{"compound": "zinc germanium dinitride (ZnGeN2)", "space_group": "R3m, no. 160", "system": "neutral interstitial O, under -0.8% of biaxial strain in the (0001) plane (on the ordered crystal's own axes), 28-atom cell, from the pure elements", "method": "PBEsol", "E_form [eV]": 1.1}
{"compound": "cesium indium oxide (CsInO2)", "space_group": "P63/mmc, no. 194", "system": "neutral O-site vacancy, 32-atom cell, from the pure elements", "method": "PBEsol", "E_form [eV]": 4.4}